Relaxed structures from a DFT study of MeOH adsorbed on GaN(10-10), with one NH2 on each top Ga and one H on each top N

They can include metastable forms and reference structures, such as a clean host or a free molecule. Learned potentials proposed many of the starting structures, and made any amorphous part.

A slab (CGa48H40N60O), relaxed in r2SCAN+rVV10 with the first 72 atoms held:
150
Lattice="10.8451 0 0 -4.9375 9.0948 0 0 0 31" pbc="T T F"
H 2.153 0.94 5
H 4.947 2.454 5.001
H 7.739 3.969 5
H -0.313 5.485 5.001
H 2.476 7.003 5
H 5.271 8.517 5.001
H 4.32 0.944 5.148
H 7.113 2.458 5.148
H -0.94 3.975 5.149
H 1.854 5.49 5.149
H 4.644 7.007 5.148
H -3.407 8.523 5.148
N 1.445 0.383 5.471
N 4.237 1.899 5.471
N 7.03 3.414 5.471
N -1.023 4.93 5.472
N 1.769 6.446 5.472
N 4.561 7.962 5.471
H 8.385 1.216 6.479
H 0.332 2.733 6.479
H 3.125 4.248 6.479
H 5.918 5.764 6.479
H -2.135 7.279 6.479
H 0.656 8.796 6.479
Ga 1.394 0.711 7.309
Ga 4.186 2.227 7.309
Ga 6.979 3.743 7.309
Ga -1.074 5.258 7.309
Ga 1.718 6.775 7.31
Ga 4.51 8.29 7.309
N 8.537 0.934 7.448
N 0.484 2.45 7.448
N 3.276 3.966 7.448
N 6.068 5.481 7.448
N -1.985 6.997 7.448
N 0.807 8.513 7.448
Ga 6.809 0.778 8.312
N 3.084 0.95 8.274
Ga -1.244 2.294 8.312
N 5.876 2.466 8.274
Ga 1.548 3.81 8.312
N 8.668 3.982 8.274
Ga 4.341 5.326 8.312
N 0.615 5.498 8.275
Ga -3.712 6.841 8.312
N 3.407 7.013 8.274
Ga -0.92 8.357 8.312
N 6.199 8.529 8.274
N 7.122 0.198 10.128
Ga 2.789 1.514 10.105
N -0.93 1.714 10.127
Ga 5.582 3.03 10.106
N 1.862 3.23 10.127
Ga 8.374 4.546 10.106
N 4.654 4.745 10.127
Ga 0.321 6.062 10.106
N -3.399 6.261 10.127
Ga 3.113 7.577 10.106
N -0.607 7.777 10.128
Ga 5.905 9.093 10.105
Ga 5.421 0.001 11.048
N 1.697 0.198 11.031
Ga 8.213 1.517 11.047
N 4.489 1.714 11.031
Ga 0.16 3.033 11.048
N 7.282 3.229 11.032
Ga 2.952 4.549 11.048
N -0.771 4.745 11.031
Ga 5.745 6.064 11.048
N 2.021 6.261 11.031
Ga -2.309 7.58 11.048
N 4.813 7.777 11.031
Ga 1.395 0.759 12.864
N 8.517 0.957 12.877
Ga 4.187 2.277 12.864
N 0.465 2.471 12.88
Ga 6.977 3.789 12.866
N 3.255 3.987 12.879
Ga -1.074 5.306 12.862
N 6.047 5.501 12.875
Ga 1.719 6.822 12.863
N -2.005 7.018 12.874
Ga 4.509 8.339 12.861
N 0.789 8.534 12.875
Ga 6.815 0.76 13.798
N 3.096 0.959 13.786
Ga 9.609 2.272 13.8
N 5.885 2.473 13.794
Ga 1.559 3.785 13.806
N -2.164 3.985 13.783
Ga 4.349 5.303 13.803
N 0.629 5.498 13.781
Ga 7.138 6.82 13.794
N 3.421 7.019 13.782
Ga -0.913 8.339 13.793
N 6.208 8.535 13.781
Ga 10.83 0.016 15.599
N 7.118 0.2 15.623
Ga 2.787 1.525 15.61
N 9.906 1.715 15.634
Ga 5.571 3.053 15.618
N 1.86 3.225 15.646
Ga 8.364 4.562 15.599
N 4.642 4.745 15.632
Ga 0.315 6.083 15.593
N 7.438 6.252 15.615
Ga 3.107 7.601 15.598
N -0.61 7.774 15.614
N 1.712 0.156 16.451
N 4.51 1.685 16.491
N 7.3 3.211 16.487
N -0.752 4.725 16.478
N 2.033 6.249 16.47
N 4.829 7.753 16.481
Ga 8.212 1.488 16.59
Ga 0.169 3.001 16.585
Ga 2.956 4.533 16.602
Ga 5.761 6.024 16.595
Ga -2.295 7.532 16.566
Ga 0.496 9.048 16.585
H 1.592 0.433 17.425
H 7.11 3.599 17.42
H -0.923 5.096 17.418
H 1.848 6.631 17.405
H 4.665 8.103 17.429
H 4.314 1.946 17.459
N 6.092 5.378 18.331
N -1.967 6.946 18.328
N 0.83 8.381 18.319
N 8.518 0.894 18.359
N 0.382 2.429 18.394
N 3.283 4.16 18.413
H 7.891 0.123 18.58
H -0.392 1.801 18.626
H 5.255 4.865 18.626
H -2.63 6.225 18.601
H 0.066 7.759 18.586
H 3.033 3.225 18.717
H 1.778 1.677 18.886
H 5.794 0.014 19.026
H 0.323 3.215 19.035
H 2.829 4.813 19.042
H 6.222 6.117 19.015
H -2.074 7.707 18.993
O 2.658 1.204 19.089
H 8.322 1.609 19.054
C 2.81 1.109 20.492
H 3.665 0.462 20.702
H 1.924 0.672 20.969
H 3.004 2.087 20.951

A slab (CGa48H40N60O), relaxed in r2SCAN+rVV10 with the first 72 atoms held:
150
Lattice="10.8451 0 0 -4.9375 9.0948 0 0 0 31" pbc="T T F"
H 2.153 0.94 5
H 4.947 2.454 5.001
H 7.739 3.969 5
H -0.313 5.485 5.001
H 2.476 7.003 5
H 5.271 8.517 5.001
H 4.32 0.944 5.148
H 7.113 2.458 5.148
H -0.94 3.975 5.149
H 1.854 5.49 5.149
H 4.644 7.007 5.148
H -3.407 8.523 5.148
N 1.445 0.383 5.471
N 4.237 1.899 5.471
N 7.03 3.414 5.471
N -1.023 4.93 5.472
N 1.769 6.446 5.472
N 4.561 7.962 5.471
H 8.385 1.216 6.479
H 0.332 2.733 6.479
H 3.125 4.248 6.479
H 5.918 5.764 6.479
H -2.135 7.279 6.479
H 0.656 8.796 6.479
Ga 1.394 0.711 7.309
Ga 4.186 2.227 7.309
Ga 6.979 3.743 7.309
Ga -1.074 5.258 7.309
Ga 1.718 6.775 7.31
Ga 4.51 8.29 7.309
N 8.537 0.934 7.448
N 0.484 2.45 7.448
N 3.276 3.966 7.448
N 6.068 5.481 7.448
N -1.985 6.997 7.448
N 0.807 8.513 7.448
Ga 6.809 0.778 8.312
N 3.084 0.95 8.274
Ga -1.244 2.294 8.312
N 5.876 2.466 8.274
Ga 1.548 3.81 8.312
N 8.668 3.982 8.274
Ga 4.341 5.326 8.312
N 0.615 5.498 8.275
Ga -3.712 6.841 8.312
N 3.407 7.013 8.274
Ga -0.92 8.357 8.312
N 6.199 8.529 8.274
N 7.122 0.198 10.128
Ga 2.789 1.514 10.105
N -0.93 1.714 10.127
Ga 5.582 3.03 10.106
N 1.862 3.23 10.127
Ga 8.374 4.546 10.106
N 4.654 4.745 10.127
Ga 0.321 6.062 10.106
N -3.399 6.261 10.127
Ga 3.113 7.577 10.106
N -0.607 7.777 10.128
Ga 5.905 9.093 10.105
Ga 5.421 0.001 11.048
N 1.697 0.198 11.031
Ga 8.213 1.517 11.047
N 4.489 1.714 11.031
Ga 0.16 3.033 11.048
N 7.282 3.229 11.032
Ga 2.952 4.549 11.048
N -0.771 4.745 11.031
Ga 5.745 6.064 11.048
N 2.021 6.261 11.031
Ga -2.309 7.58 11.048
N 4.813 7.777 11.031
Ga 1.394 0.758 12.862
N 8.515 0.953 12.875
Ga 4.188 2.274 12.862
N 0.464 2.471 12.874
Ga 6.977 3.791 12.861
N 3.258 3.987 12.875
Ga -1.074 5.306 12.864
N 6.048 5.504 12.877
Ga 1.719 6.824 12.864
N -2.004 7.018 12.88
Ga 4.508 8.337 12.865
N 0.786 8.534 12.879
Ga 6.818 0.755 13.803
N 3.098 0.95 13.781
Ga 9.606 2.273 13.794
N 5.89 2.471 13.783
Ga 1.556 3.791 13.793
N 8.677 3.987 13.782
Ga 4.346 5.308 13.798
N 0.627 5.506 13.786
Ga 7.14 6.819 13.8
N 3.416 7.021 13.794
Ga -0.91 8.332 13.806
N -4.633 8.532 13.782
Ga 10.833 0.015 15.599
N 7.11 0.197 15.633
Ga 2.784 1.536 15.593
N 9.906 1.705 15.615
Ga 5.575 3.053 15.598
N 1.859 3.226 15.614
Ga 8.361 4.564 15.6
N 4.649 4.747 15.624
Ga 0.318 6.073 15.61
N 7.437 6.262 15.634
Ga 3.102 7.6 15.618
N -0.609 7.772 15.646
N 1.716 0.178 16.478
N 4.502 1.702 16.47
N 7.298 3.206 16.482
N -0.756 4.703 16.451
N 2.041 6.232 16.491
N 4.83 7.759 16.487
Ga 8.229 1.477 16.595
Ga 0.173 2.984 16.565
Ga 2.965 4.501 16.585
Ga 5.742 6.035 16.59
Ga -2.3 7.548 16.585
Ga 0.486 9.081 16.603
H 1.545 0.549 17.417
H 4.316 2.084 17.405
H 7.133 3.555 17.429
H -0.873 4.98 17.426
H 4.641 8.146 17.42
H 1.845 6.494 17.459
N 8.561 0.83 18.332
N 0.501 2.398 18.328
N 3.298 3.833 18.319
N 6.048 5.442 18.359
N -2.09 6.978 18.394
N 0.812 8.711 18.414
H 7.722 0.319 18.626
H -0.162 1.677 18.6
H 2.535 3.211 18.585
H 5.422 4.669 18.58
H -2.864 6.351 18.626
H 0.571 7.775 18.722
H -0.696 6.227 18.884
H 5.293 0.268 19.042
H 8.691 1.569 19.015
H 0.394 3.158 18.994
H 3.324 4.561 19.026
H -2.15 7.765 19.035
O 0.184 5.755 19.088
H 5.851 6.155 19.055
C 0.309 5.62 20.491
H 1.175 4.989 20.7
H -0.575 5.148 20.934
H 0.468 6.588 20.983

A slab (CGa48H40N60O), relaxed in r2SCAN+rVV10 with the first 72 atoms held:
150
Lattice="10.8451 0 0 -4.9375 9.0948 0 0 0 31" pbc="T T F"
H 2.153 0.94 5
H 4.947 2.454 5.001
H 7.739 3.969 5
H -0.313 5.485 5.001
H 2.476 7.003 5
H 5.271 8.517 5.001
H 4.32 0.944 5.148
H 7.113 2.458 5.148
H -0.94 3.975 5.149
H 1.854 5.49 5.149
H 4.644 7.007 5.148
H -3.407 8.523 5.148
N 1.445 0.383 5.471
N 4.237 1.899 5.471
N 7.03 3.414 5.471
N -1.023 4.93 5.472
N 1.769 6.446 5.472
N 4.561 7.962 5.471
H 8.385 1.216 6.479
H 0.332 2.733 6.479
H 3.125 4.248 6.479
H 5.918 5.764 6.479
H -2.135 7.279 6.479
H 0.656 8.796 6.479
Ga 1.394 0.711 7.309
Ga 4.186 2.227 7.309
Ga 6.979 3.743 7.309
Ga -1.074 5.258 7.309
Ga 1.718 6.775 7.31
Ga 4.51 8.29 7.309
N 8.537 0.934 7.448
N 0.484 2.45 7.448
N 3.276 3.966 7.448
N 6.068 5.481 7.448
N -1.985 6.997 7.448
N 0.807 8.513 7.448
Ga 6.809 0.778 8.312
N 3.084 0.95 8.274
Ga -1.244 2.294 8.312
N 5.876 2.466 8.274
Ga 1.548 3.81 8.312
N 8.668 3.982 8.274
Ga 4.341 5.326 8.312
N 0.615 5.498 8.275
Ga -3.712 6.841 8.312
N 3.407 7.013 8.274
Ga -0.92 8.357 8.312
N 6.199 8.529 8.274
N 7.122 0.198 10.128
Ga 2.789 1.514 10.105
N -0.93 1.714 10.127
Ga 5.582 3.03 10.106
N 1.862 3.23 10.127
Ga 8.374 4.546 10.106
N 4.654 4.745 10.127
Ga 0.321 6.062 10.106
N -3.399 6.261 10.127
Ga 3.113 7.577 10.106
N -0.607 7.777 10.128
Ga 5.905 9.093 10.105
Ga 5.421 0.001 11.048
N 1.697 0.198 11.031
Ga 8.213 1.517 11.047
N 4.489 1.714 11.031
Ga 0.16 3.033 11.048
N 7.282 3.229 11.032
Ga 2.952 4.549 11.048
N -0.771 4.745 11.031
Ga 5.745 6.064 11.048
N 2.021 6.261 11.031
Ga -2.309 7.58 11.048
N 4.813 7.777 11.031
Ga 1.395 0.758 12.863
N 8.516 0.954 12.874
Ga 4.188 2.275 12.864
N 0.465 2.471 12.875
Ga 6.976 3.789 12.864
N 3.258 3.987 12.876
Ga -1.075 5.307 12.863
N 6.048 5.503 12.878
Ga 1.718 6.824 12.862
N -2.005 7.019 12.879
Ga 4.509 8.336 12.863
N 0.787 8.536 12.878
Ga 6.817 0.759 13.801
N 3.096 0.955 13.784
Ga 9.607 2.273 13.79
N 5.887 2.473 13.792
Ga 1.557 3.792 13.794
N 8.678 3.986 13.782
Ga 4.348 5.304 13.802
N 0.627 5.505 13.782
Ga 7.142 6.817 13.803
N 3.419 7.018 13.785
Ga -0.911 8.336 13.803
N -4.632 8.531 13.784
Ga 10.829 0.013 15.598
N 7.12 0.197 15.626
Ga 2.791 1.538 15.6
N 9.909 1.71 15.616
Ga 5.578 3.052 15.616
N 1.865 3.234 15.621
Ga 8.367 4.556 15.603
N 4.65 4.748 15.63
Ga 0.317 6.087 15.6
N 7.445 6.255 15.636
Ga 3.101 7.593 15.604
N -0.611 7.778 15.633
N 1.712 0.175 16.473
N 4.507 1.69 16.484
Ga 0.18 2.993 16.547
N 7.304 3.2 16.488
N -0.747 4.719 16.451
N 2.033 6.236 16.485
N 4.827 7.75 16.48
Ga 8.228 1.477 16.587
Ga 2.971 4.522 16.596
Ga 5.762 6.031 16.595
Ga -2.293 7.549 16.596
Ga 0.503 9.061 16.603
H 1.541 0.51 17.422
H 4.285 2.025 17.427
H 7.131 3.529 17.442
H -0.92 4.966 17.427
H 1.843 6.625 17.418
H 4.663 8.125 17.419
N 8.619 0.862 18.329
N 3.26 3.876 18.343
N 0.845 8.427 18.341
N 0.339 2.583 18.394
N 6.015 5.402 18.357
N -1.969 7.215 18.416
H 7.949 0.157 18.624
H -0.072 1.68 18.621
H 4.213 4.092 18.634
H 1.3 2.611 18.724
H 6.964 5.587 18.67
H -1.87 6.245 18.703
H -0.021 7.984 18.664
H 5.967 0.084 18.998
H 8.572 1.611 19.013
H -0.868 3.598 19.033
H 2.653 4.302 19.037
H 5.411 5.867 19.027
H -2.652 7.636 19.036
O -1.707 4.134 19.204
C -1.892 4.259 20.603
H 7.935 4.612 20.782
H -1.191 4.975 21.047
H -1.772 3.296 21.113

A slab (CGa48H40N60O), relaxed in r2SCAN+rVV10 with the first 72 atoms held:
150
Lattice="10.8451 0 0 -4.9375 9.0948 0 0 0 31" pbc="T T F"
H 2.153 0.94 5
H 4.947 2.454 5.001
H 7.739 3.969 5
H -0.313 5.485 5.001
H 2.476 7.003 5
H 5.271 8.517 5.001
H 4.32 0.944 5.148
H 7.113 2.458 5.148
H -0.94 3.975 5.149
H 1.854 5.49 5.149
H 4.644 7.007 5.148
H -3.407 8.523 5.148
N 1.445 0.383 5.471
N 4.237 1.899 5.471
N 7.03 3.414 5.471
N -1.023 4.93 5.472
N 1.769 6.446 5.472
N 4.561 7.962 5.471
H 8.385 1.216 6.479
H 0.332 2.733 6.479
H 3.125 4.248 6.479
H 5.918 5.764 6.479
H -2.135 7.279 6.479
H 0.656 8.796 6.479
Ga 1.394 0.711 7.309
Ga 4.186 2.227 7.309
Ga 6.979 3.743 7.309
Ga -1.074 5.258 7.309
Ga 1.718 6.775 7.31
Ga 4.51 8.29 7.309
N 8.537 0.934 7.448
N 0.484 2.45 7.448
N 3.276 3.966 7.448
N 6.068 5.481 7.448
N -1.985 6.997 7.448
N 0.807 8.513 7.448
Ga 6.809 0.778 8.312
N 3.084 0.95 8.274
Ga -1.244 2.294 8.312
N 5.876 2.466 8.274
Ga 1.548 3.81 8.312
N 8.668 3.982 8.274
Ga 4.341 5.326 8.312
N 0.615 5.498 8.275
Ga -3.712 6.841 8.312
N 3.407 7.013 8.274
Ga -0.92 8.357 8.312
N 6.199 8.529 8.274
N 7.122 0.198 10.128
Ga 2.789 1.514 10.105
N -0.93 1.714 10.127
Ga 5.582 3.03 10.106
N 1.862 3.23 10.127
Ga 8.374 4.546 10.106
N 4.654 4.745 10.127
Ga 0.321 6.062 10.106
N -3.399 6.261 10.127
Ga 3.113 7.577 10.106
N -0.607 7.777 10.128
Ga 5.905 9.093 10.105
Ga 5.421 0.001 11.048
N 1.697 0.198 11.031
Ga 8.213 1.517 11.047
N 4.489 1.714 11.031
Ga 0.16 3.033 11.048
N 7.282 3.229 11.032
Ga 2.952 4.549 11.048
N -0.771 4.745 11.031
Ga 5.745 6.064 11.048
N 2.021 6.261 11.031
Ga -2.309 7.58 11.048
N 4.813 7.777 11.031
Ga 1.395 0.759 12.864
N 8.517 0.957 12.877
Ga 4.187 2.277 12.864
N 0.465 2.471 12.88
Ga 6.977 3.789 12.866
N 3.255 3.987 12.879
Ga -1.074 5.306 12.862
N 6.047 5.501 12.875
Ga 1.719 6.822 12.863
N -2.005 7.018 12.874
Ga 4.509 8.339 12.861
N 0.789 8.534 12.875
Ga 6.815 0.76 13.798
N 3.096 0.959 13.786
Ga 9.609 2.272 13.8
N 5.885 2.473 13.794
Ga 1.559 3.785 13.806
N -2.164 3.985 13.783
Ga 4.349 5.303 13.803
N 0.629 5.498 13.78
Ga 7.138 6.82 13.794
N 3.421 7.019 13.782
Ga -0.913 8.339 13.793
N 6.208 8.535 13.782
Ga 10.83 0.016 15.6
N 7.118 0.2 15.623
Ga 2.787 1.526 15.61
N 9.906 1.715 15.634
Ga 5.571 3.053 15.618
N 1.86 3.225 15.646
Ga 8.364 4.562 15.599
N 4.642 4.745 15.632
Ga 0.315 6.084 15.593
N 7.438 6.252 15.615
Ga 3.107 7.601 15.598
N -0.61 7.774 15.614
N 1.713 0.156 16.451
N 4.51 1.685 16.491
N 7.299 3.212 16.487
N -0.752 4.726 16.478
N 2.033 6.25 16.47
N 4.829 7.753 16.481
Ga 8.211 1.488 16.59
Ga 0.169 3.001 16.585
Ga 2.955 4.534 16.602
Ga 5.761 6.024 16.595
Ga -2.295 7.532 16.566
Ga 0.496 9.048 16.585
H 1.594 0.433 17.426
H 7.11 3.599 17.42
H -0.923 5.096 17.418
H 1.848 6.632 17.404
H 4.665 8.102 17.429
H 4.313 1.946 17.459
N 6.092 5.377 18.331
N -1.967 6.946 18.328
N 0.83 8.38 18.318
N 8.518 0.895 18.359
N 0.381 2.43 18.394
N 3.281 4.163 18.413
H 7.892 0.122 18.58
H -0.393 1.803 18.626
H 5.253 4.866 18.626
H -2.631 6.225 18.601
H 0.067 7.758 18.585
H 3.038 3.227 18.719
H 1.777 1.679 18.884
H 5.796 0.013 19.026
H 0.323 3.217 19.035
H 2.824 4.814 19.042
H 6.223 6.116 19.015
H -2.073 7.706 18.993
O 2.658 1.208 19.087
H 8.32 1.608 19.054
C 2.801 1.102 20.49
H 3.665 0.468 20.701
H 1.919 0.647 20.956
H 2.975 2.08 20.959
